LaPt3B (P4mm, #99) by PET-OMAD-S (machine-learned potential) → Voigt–Reuss–Hill shear modulus 49.53 GPa, isotropic Young's modulus in the Voigt–Reuss–Hill (VRH) scheme 135.4 GPa, second-order elastic constant C11 217.3 GPa, second-order elastic constant C12 161.8 GPa, second-order elastic constant C13 134.0 GPa, second-order elastic constant C33 236.6 GPa
ordered MoSe1.25S0.25Te0.5 (P1, #1) by MACE-MPA-0+D3(BJ) (machine-learned potential) → Voigt–Reuss–Hill shear modulus 26.71 GPa, isotropic Young's modulus in the Voigt–Reuss–Hill (VRH) scheme 68.60 GPa, polycrystalline Poisson's ratio ν (Hill average) 0.284